* gas-phase reaction Pt(C5Me5)Me3 → Pt(C5Me5)Me2 + Me: ωB97M(2)//PBE0-D3(BJ) (remark: not checked against measurements) DH_298 (bond dissociation enthalpy) 229.9 kJ mol⁻¹
* amorphous InGaZnO4 generated with a cooling rate of 3 K/ps, O atom (bonded to 1 In and 2 Ga; 2.30 Å from the defect) at interstitial H (charge -1; as H on metal; nearest metals Ga at 1.7 Å, Zn at 1.9 Å, Ga at 2.4 Å, Ga at 2.6 Å and Ga at 3.2 Å): LAK on r²SCAN geometries (remark: such values missed their lab check; a learned potential made the glass; usually not the lowest form at this charge) C_Q (e²qQ/h) of ¹⁷O 4.12 MHz
* rearranged fluorinated m-ZrO2(-111) with surface F, after HF adsorption to a coverage of 6.0 nm⁻², removal of one surface atom as ZrF4(g), 1.33 nm² cell: HSE06//r²SCAN+rVV10 (remark: not checked against measurements; a rebuilt layer, which a real surface needn't reach; an upper bound) ΔE_removal at the most favorable site found, with any ligands drawn from the surface 1.82 eV
* transition-state structure for N diffusing into Al3Sc(111) (Al/Sc termination), 1.1 N atoms/nm², between its most stable site on the surface and that up to 2.15 Å deep: rev-vdW-DF2 greatest distance moved by a host atom 0.22 angstrom, host deformation energy 0.31 eV
* 8-formula-unit cell of α-PbO2-phase TiO2 containing 1 Zn and 2 Sb in place of Ti atoms, lowest arrangement found, stress-free: PBEsol (remark: the same calculation in r2SCAN+rVV10 missed its lab check; these methods wrongly put other TiO2 phases below rutile; the α-PbO2-type cell's phonons weren't tested) total energy referenced to the rutile polymorph -20.3 meV per formula unit
* bare NiAl(110) surface, N atom (bonded to 2 Ni and 3 Al of the surface) of adsorbed atomic N, coverage 1.08 per nm²: r²SCAN ΔSCF on r²SCAN+rVV10 geometries (remark: its lab check passed, but had no case like this; a bond of the surface opens) N 1s binding energy (referenced to the Fermi level, calibrated to one measured line) 396.66 eV
* pseudomorphic aluminum on niobium (100), 2 monolayers: r²SCAN+rVV10 work function 4.54 eV, d_min between first-ML atoms and substrate Nb 2.78 angstrom, mean Bader charge per first-layer atom 0.03 e, size of the outermost atomic layer's Hirshfeld spin moment, per atom 0.00 μB
* decomposition of CO* into C* and O* over Mo(110) with a pre-existing adlayer of 7.1 CO/nm², 1.12 nm² cell: rev-vdW-DF2 (remark: not checked against measurements; the layer rearranges into a higher form than its reference, and a lower one may exist) energy of reaction with all species adsorbed separately -1.65 eV
* surface reaction Ir(acac)2(ads) → Ir(acac)(ads) + acac(ads) on Ir(111), acac: acetylacetonate: harmonic transition-state theory on optB88-vdW//rev-vdW-DF2 (remark: the same calculation in rev-vdW-DF2 missed its lab check on barriers; the barrier may be too low, as DFT didn't follow the whole path; DFT didn't follow the whole path; the saddle is mainly another motion than the bond's breaking) lg(k_fwd/s⁻¹) at 200 °C 5.3, lg(k_fwd/s⁻¹) at 300 °C 7.1, lg(k_fwd/s⁻¹) at 400 °C 8.3, log10 of the reverse rate coefficient in s⁻¹ per surface site at 300 °C, for unit coverages of the reacting species 6.6
* amorphous In-Ga-Zn-O (In:Ga:Zn = 2:1:1), O atom (bonded to 3 In and 1 Zn; 3.49 Å from the defect) at an O vacancy holding two H (charge +2; as one H on metal and a hydroxyl; the missing O was bonded to 2 In and 2 Zn; nearest metals Zn at 1.9 Å, In at 2.2 Å, In at 2.2 Å, Zn at 2.6 Å and Zn at 3.5 Å): HSE06 on r²SCAN geometries (remark: such values missed their lab check; a learned potential made the glass) C_Q (e²qQ/h) of ¹⁷O -2.90 MHz
* an isolated pair of neutral H and He atoms, lowest electronic state found: scalar-relativistic r²SCAN energy of the highest occupied orbital at an internuclear distance of 0.25 Å -3.04 eV, energy of the highest occupied orbital at an internuclear distance of 0.3 Å -2.96 eV, energy of the highest occupied orbital at an internuclear distance of 0.35 Å -2.84 eV, energy of the highest occupied orbital at an internuclear distance of 0.4 Å -2.65 eV, energy of the highest occupied orbital at an internuclear distance of 0.45 Å -2.48 eV, energy of the highest occupied orbital at an internuclear distance of 0.5 Å -2.44 eV
* gaseous AlH2Br, 10 Pa in 100 Pa of N2: unimolecular rate theory on PBE0-D3(BJ) (remark: the same calculation in ωB97M-V missed its lab check on main-group rates) common logarithm of the total one-step unimolecular decomposition rate constant, in s⁻¹, at 100 °C -26.6, common logarithm of the total one-step unimolecular decomposition rate constant, in s⁻¹, at 200 °C -18.6, common logarithm of the total one-step unimolecular decomposition rate constant, in s⁻¹, at 300 °C -13.4, common logarithm of the total one-step unimolecular decomposition rate constant, in s⁻¹, at 400 °C -9.8